{"compound": "grain-boundary Ni in fcc Rh, S11 (113)[1-10] symmetric tilt boundary", "system": "substituting for Rh 1.3 Å from the boundary plane, one solute atom per 0.84 nm²", "method": "r2SCAN meta-GGA", "remark": "this method missed its lab check", "E_seg vs. substitutional solute in bulk Rh (E_seg < 0: segregation favored) [eV]": -0.08}
{"compound": "S at the Rh(111)/TiN(111) coincidence interface with Ti-terminated TiN", "system": "one solute atom per 1.00 nm², matched at 16:13 surface cells, rotated by 13.9°, TiN strained by -0.4% and -0.4%", "method": "GGA-PBEsol", "remark": "not checked against measurements; an idealized interface, with no sites tried inside the TiN", "min E_seg vs. substitutional solute in bulk Rh (E_seg < 0: segregation favored) [eV]": -0.85}
{"compound": "manganese at the coincidence-lattice interface of rhodium (111) with the tantalum-terminated (0001) face of WC-type TaN", "system": "one solute atom per 1.00 nm², matched at 16:13 surface cells, rotated by 13.9°, TaN strained by 1.5% and 1.5%", "method": "RPBE", "remark": "not checked against measurements; an idealized interface, with no sites tried inside the TaN", "min E_seg vs. substitutional solute in bulk Rh (E_seg < 0: segregation favored) [eV]": 0.00}
{"compound": "S solute at the Rh(111)∥bcc-Ta(110) CSL interface", "system": "substituting on the most open Rh site, one solute atom per 0.75 nm², matched at 6:5 surface cells, rotated by 19.5°, Ta strained by -0.4% and -2.4%", "method": "r2SCAN meta-GGA", "remark": "not checked against measurements; an idealized interface, with no sites tried inside the Ta", "E_seg vs. substitutional solute in bulk Rh (E_seg < 0: segregation favored) [eV]": -0.62}
{"compound": "Si impurity at a coherent Rh(111)–Ru(0001) interface", "system": "substituting for Rh 1.1 Å from the interface plane, one solute atom per 0.75 nm², matched at 1:1 surface cells, rotated by 0°, Ru strained by -0.6% and -0.6%", "method": "r2SCAN meta-GGA", "remark": "not checked against measurements; an idealized interface, with no sites tried inside the Ru", "E_seg vs. substitutional solute in bulk Rh (E_seg < 0: segregation favored) [eV]": 0.37}
{"compound": "chlorine segregated at the Rh(111)∥N-terminated wz-AlN(000-1) coincidence interface", "system": "substituting for Rh 3.2 Å from the interface plane, one solute atom per 0.75 nm², matched at 4:3 surface cells, rotated by 30°, AlN strained by -0.1% and -0.1%", "method": "r2SCAN meta-GGA", "remark": "not checked against measurements; an idealized interface, with no sites tried inside the AlN", "E_seg vs. substitutional solute in bulk Rh (E_seg < 0: segregation favored) [eV]": -0.16}
{"compound": "Ni at the Rh(111)/α-quartz SiO2(0001) coincidence interface with O-terminated SiO2", "system": "one solute atom per 0.81 nm², matched at 13:4 surface cells, rotated by 13.9°, SiO2 strained by -1.5% and -1.5%", "method": "GGA-PBEsol", "remark": "not checked against measurements; an idealized interface, with no sites tried inside the SiO2", "min E_seg vs. substitutional solute in bulk Rh (E_seg < 0: segregation favored) [eV]": -0.16}